Simulation summary

[DFT (r2SCAN)] Rh2VIn in Fm-3m, (211) surface: work function = 4.23 eV
[DFT (r2SCAN)] Co2MnAl in Fm-3m, (331) surface: work function = 4.44 eV
[DFT (r2SCAN)] Y2ThFeC3 in P4/mmm, (112) surface plane: work function = 2.71 eV
[DFT (r2SCAN)] FeBeSi in Pnma, (001) surface plane, NM calculation: work function = 3.85 eV
[r2SCAN+rVV10] Sr2Sb in I4/mmm, (100) surface plane: work function = 2.73 eV
[r2SCAN+rVV10] Cr3Mn2 in P-42_1m, (110) surface plane: work function = 4.34 eV
[r2SCAN+rVV10] Cr3TeSe2 in Cmcm, (100) surface plane: work function = 4.44 eV
[DFT (r2SCAN)] dhcp FeH in P63/mmc, (10-12) surface: work function = 4.31 eV
[DFT (r2SCAN)] Zr9C8Sb2 in R-3m, (0001) surface plane: work function = 4.99 eV
[DFT (r2SCAN)] Cu3O4 in Fm-3m, (210) surface plane: work function = 6.75 eV
[r2SCAN+rVV10] rock-salt CdTe, (100) surface plane: work function = 5.05 eV [experimental value: CdTe (F-43m): work function = 5.5 eV (approximate, p-type)]
[DFT (r2SCAN)] fct FePt, (100) surface plane: work function = 4.51 eV
[DFT (r2SCAN)] FeRu3 in P6_3/mmc, (20-21) surface plane: work function = 4.85 eV
[DFT (r2SCAN)] V2Mn3Ga in P-3m1, (0001) surface plane: work function = 4.54 eV
[DFT (r2SCAN)] Ba3Mg2In3 in Cmcm, (010) surface plane: work function = 2.43 eV
[DFT (r2SCAN)] TaPtCu in Pnma, (102) surface: work function = 4.13 eV